{"formula": "monoclinic InPaI6", "sg": "C2/m", "xc": "HSE", "calculated single-layer band gap [eV]": 1.71}
{"formula": "monoclinic As2O3(30-1) slab", "sg": "P2_1", "case": "top layer O, then O and AsO", "xc": "r²SCAN+rVV10", "energy of the lowest unoccupied surface state below the CBM [eV]": 1.11, "mean of the two principal surface stresses (tension positive) [N/m]": -0.2}
{"formula": "Ba2YTaO6", "sg": "I4/m", "case": "self-trapped hole", "xc": "r²SCAN", "E_trap [eV]": 0.49, "energy level above the valence band maximum [eV]": 1.63, "lattice distortion energy [eV]": 1.14, "hopping energy barrier E_hop [eV]": 0.22}
{"formula": "tetragonal InGeSbO6(110) slab", "sg": "P4_2nm", "case": "top layer 2 O, then O, from the bulk band edges", "xc": "HSE", "CBM depth below vacuum [eV]": 6.33}